Calculated properties

- Si(001)-(2×1) surface terminated with chlorine except at the reaction site, band of the Si-H stretch of SiH bonded to three Si (one mode per cell) at the reacting site after the step H2Se(g) → SeH* + H* (at the two atoms of one dimer (bare Si and bare Si)), 2.4 nm² cell: PBEsol (remark: not checked against measurements; the product may have lower forms) per-cell infrared absorption intensity for light polarized normal to the surface 1.6 km/mol
- hydroxylated α-cristobalite SiO2(101) (single silanols, 4.9 OH/nm²), band of the symmetric Hf-O stretch of O bonded to two Hf (mixed with the skeletal bend at Hf bonded to three Cl and two O; one mode per cell) at the reacting site after the step Hf-O-H* + HfCl4 → Hf-O-HfCl3* + HCl (earlier: HfCl4 binds at O-H and loses Cl as HCl, then H2O replaces the grafted group's Cl with OH, releasing HCl (three times)), 1.6 nm² cell: PBEsol (remark: not checked against measurements; the product may have lower forms; less sure, as it couples to atoms that were held; rough, from few k-points) IR intensity per cell summed over both in-plane directions 21 km/mol
- β-Si3N4(0001) surface terminated with 6.0 NH2 and 6.0 NH per nm², band of the twist of NH2 bonded to two Si (mixed with the Mo-N stretch of N bonded to Mo and Si; Si-N stretch of N bonded to Mo and Si; the lower in wavenumber of 2 such; one mode per cell) at the reacting site after the step N-H* + MoF6 → N-MoF5* + HF, 1.5 nm² cell: rev-vdW-DF2 (remark: not checked against measurements; the product may have lower forms) per-cell infrared absorption intensity for light polarized normal to the surface 210 km/mol
- AlN(10-10), with one F on each top Al and one H on each top N, band of the antisymmetric Al-N stretch of NH bonded to three Al (mixed with the skeletal bend at NH bonded to three Al; skeletal bend at Al bonded to F and three N; 7 modes per cell), 0.9 nm² cell: PBEsol (remark: not checked against measurements; rough, from few k-points) IR intensity per cell summed over both in-plane directions 2000 km/mol
- bare monoclinic HfO2(-111), band of the antisymmetric deformation of CH3 bonded to Si (6 modes per cell) at the reacting site after the step SiMe3(NMe2) → SiMe3* + NMe2*, 1.3 nm² cell: PBEsol (remark: not checked against measurements; the product may have lower forms) per-cell infrared absorption intensity for light polarized normal to the surface 7.6 km/mol